DFT results

adsorbed NH2 on bare Ni(100), coverage 1.04 per nm², intact / r2SCAN+rVV10 / minimum N-Ni distance between adsorbate N and surface Ni 1.91 Å / largest change in N-H bond length on adsorption -0.010 Å